Formula & Symmetry & System & Method & Remark & Mean phonon-defect scattering rate from the force-constant change alone (2 THz) [ns⁻¹] & Mean phonon-defect scattering rate from the force-constant change alone (3 THz) [ns⁻¹] & Mean phonon-defect scattering rate from the force-constant change alone (4 THz) [ns⁻¹] & Mean phonon-defect scattering rate from the force-constant change alone (6 THz) [ns⁻¹] & Mean phonon-defect scattering rate from the force-constant change alone (8 THz) [ns⁻¹] & Mean phonon-defect scattering rate from the force-constant change alone (12 THz) [ns⁻¹] \\
\hline
MgO & Fm-3m & interstitial H, charge -1, no free-carrier scattering, 1e20 defects/cm³ & r²SCAN + T-matrix and Boltzmann transport & this method missed its lab check on dopants that give free carriers; the defect's scattering is probably a little low & 8.4 & 51 & 150 & 290 & 150 & 150 \\
4H-carborundum & - & La(C), 4H phase, 1×10²⁰ cm⁻³ of off-center La_C(h) in the -1 charge state, without electron-phonon scattering & HSE06 (partly with r²SCAN force constants) + T-matrix and Boltzmann transport & the same calculation in r2SCAN missed its lab check on dopants that give free carriers; the defect's scattering is probably a little low; from a small supercell, whose images affect the defect strongly & 0.40 & 2.5 & 10 & 110 & 250 & 190 \\